TmPdSn [P-62m] was studied in r²SCAN, where its resistivity–mean free path product along the worst axis equals 34.8 ×10⁻¹⁶ Ω m². Within r²SCAN, HfTi2S [Cmcm] is found to have a resistivity–mean free path product along the worst axis of 22.7 ×10⁻¹⁶ Ω m². Ti8Pt3Ag [P4/mmm] was studied in r²SCAN, where its resistivity–mean free path product along the worst axis equals 42.8 ×10⁻¹⁶ Ω m². Within r²SCAN, MgInSn2 [P4/mmm] is found to have a resistivity–mean free path product along the worst axis of 10.0 ×10⁻¹⁶ Ω m². Within r²SCAN, CeRuPO [P4/nmm] is found to have a resistivity–mean free path product along the worst axis of 63.6 ×10⁻¹⁶ Ω m² and a degree of transport spin polarisation of -61 %. Within r²SCAN, AgAu5Al [P4/mmm] is found to have a resistivity–mean free path product along the worst axis of 11.4 ×10⁻¹⁶ Ω m². Within r²SCAN, WNiP2 [P63/mmc] is found to have a resistivity–mean free path product along the worst axis of 21.8 ×10⁻¹⁶ Ω m². Mg5TiIr6 [Immm] was studied in r²SCAN, where its resistivity–mean free path product along the worst axis equals 17.0 ×10⁻¹⁶ Ω m². Within r²SCAN, Y3Pd7Ge2 [I4/mmm] is found to have a resistivity–mean free path product along the worst axis of 30.1 ×10⁻¹⁶ Ω m². Within r²SCAN, SrPb [Cmcm] is found to have a resistivity–mean free path product along the worst axis of 64.2 ×10⁻¹⁶ Ω m². Within r²SCAN, Ti3SbN [C2/m] is found to have a resistivity–mean free path product along the worst axis of 25.2 ×10⁻¹⁶ Ω m². Sc6CuZn5 [Cmmm] was studied in r²SCAN, where its resistivity–mean free path product along the worst axis equals 12.3 ×10⁻¹⁶ Ω m². Rh2TaIn [I4/mmm] was studied in r²SCAN, where its resistivity–mean free path product along the worst axis equals 36.2 ×10⁻¹⁶ Ω m². Within r²SCAN, BaPtSn4 [Cmcm] is found to have a resistivity–mean free path product along the worst axis of 19.1 ×10⁻¹⁶ Ω m². Within r²SCAN, VRhIr4 [Cmmm] is found to have a resistivity–mean free path product along the worst axis of 12.9 ×10⁻¹⁶ Ω m². USnTe [P4/nmm] was studied in r²SCAN+rVV10, where its resistivity–mean free path product along the worst axis equals 160 ×10⁻¹⁶ Ω m². BaPdAs2 [Cmcm] was studied in r²SCAN, where its resistivity–mean free path product along the worst axis equals 67.6 ×10⁻¹⁶ Ω m². LaMgRu [Cmce] was studied in r²SCAN, where its resistivity–mean free path product along the worst axis equals 39.2 ×10⁻¹⁶ Ω m². Mg3In4Sn2 [C2/c] was studied in r²SCAN, where its resistivity–mean free path product along the worst axis equals 15.7 ×10⁻¹⁶ Ω m². Within r²SCAN, Zr2FeZn [P4/mmm] is found to have a resistivity–mean free path product along the worst axis of 18.0 ×10⁻¹⁶ Ω m² and a degree of transport spin polarisation of 53 %. Ca3GaAlSi2 [Imm2] was studied in r²SCAN, where its resistivity–mean free path product along the worst axis equals 234 ×10⁻¹⁶ Ω m². AuSb2As [Pmm2] was studied in r²SCAN, where its resistivity–mean free path product along the worst axis equals 15.2 ×10⁻¹⁶ Ω m². Within r²SCAN+rVV10, BaPd2Sb [Pmmn] is found to have a resistivity–mean free path product along the worst axis of 87.4 ×10⁻¹⁶ Ω m². Ag2BiCl6 [P42/mnm] was studied in r²SCAN+rVV10, where its resistivity–mean free path product along the worst axis equals 357 ×10⁻¹⁶ Ω m² and its degree of transport spin polarisation equals -95 %.